Calculated properties

Task: estimate the HSE06 ΔSCF on r²SCAN+rVV10 geometries result for an N atom (in C4H12NSi; bonded to 2 C and Si; accepting an H bond from O) of the adsorbed product of the step O-H* + SiMe2(NMe2)2 → O-SiMe2(NMe2)* + HNMe2 on amorphous SiO<sub>2</sub> with 4.1 OH groups/nm² (surface concentration Γ = 0.69 nm⁻²) (remark: not checked against measurements; one small patch, and a learned potential made the glass; the surface is metastable, as it has a lower form; the product may have lower forms).
Answer: N 1s core-level shift with respect to N bound to 2 C and Si in gaseous bis(dimethylamino)dimethylsilane 0.98 eV